Computed values

- LiBa4CuO4(CO3)2 in I-42m: AMSET (on r2SCAN's bands) electron drift mobility in the photodiode 2.6 cm²/Vs, hole mobility in the photodiode 1.9 cm²/Vs
- stannite Cu2ZnSiTe4 in I-42m: AMSET (on r2SCAN's bands) electron drift mobility in the photodiode 551.6 cm²/Vs, hole mobility in the photodiode 258.1 cm²/Vs
- PtTeCl2 in P-1: AMSET (on HSE06's bands) electron drift mobility in the photodiode 22.1 cm²/Vs, hole mobility in the photodiode 4.4 cm²/Vs
- chalcopyrite LiInTe2 in I-42d: AMSET (on r2SCAN's bands) electron drift mobility in the photodiode 117.9 cm²/Vs, hole mobility in the photodiode 31.7 cm²/Vs